Simulation summary

orthorhombic Al2InMg8 (Imm2, #44) was studied in r2SCAN, where its theoretical VBM–CBM gap equals 0.00 eV.